a free-standing (001) film of 6 cation layers cut from monoclinic (P21/c) HfO2, 2×1 cell, bare, doped with 1 Ce for Hf per 53 Å² cell, dopants in the second cation layer by r2SCAN on r2SCAN+rVV10 geometries (remark: not checked against measurements) → dopant solution energy per Ce atom, fluorite CeO2 consumed and monoclinic HfO2 released 0.737 eV per Ce, ΔE_vac(doped) − ΔE_vac(undoped) with ΔE_vac taken as dopant-side face minus far face -0.02 eV
unsupported (100) nanosheet comprising 6 cationic layers of orthorhombic Pca21-Hf0.5Zr0.5O2, polar axis c, Hf and Zr in alternate planes, 1×2 cell, bare, doped with 1 Ce for Hf per 51 Å² cell, dopants in the outermost cation layer at the face with the lower vacuum level before doping by PBEsol on r2SCAN+rVV10 geometries (remark: not checked against measurements; the doped film is only metastable; includes a lasting rearrangement of the host) → dopant solution energy per Ce atom, fluorite CeO2 consumed and monoclinic HfO2 released -0.360 eV per Ce, change in the vacuum-level step ΔE_vac due to doping (high-E_vac minus low-E_vac surface, labeled before doping) 0.35 eV
a free-standing (101) film of 6 cation layers cut from anatase (I41/amd) TiO2, 2×1 cell, bare, doped with 1 Ce for Ti per 39 Å² cell, dopants in the second cation layer by one-shot HSE06 on r2SCAN+rVV10 orbitals and geometries (remark: not checked against measurements) → solution energy (taking up fluorite CeO2 and giving off rutile TiO2) 1.786 eV per Ce